Calculated properties

compound  space group  case  method  volume per atom [A^3/atom]
Dy$_3$Mn$_2$Sn$_9$  Immm, #71  -  DFT-PBE  25.3
SrPbHf$_2$O$_6$  Pmm2, #25  -3% biaxial strain in the (001) plane  MACE-MPA-0 (machine-learned potential)  14.1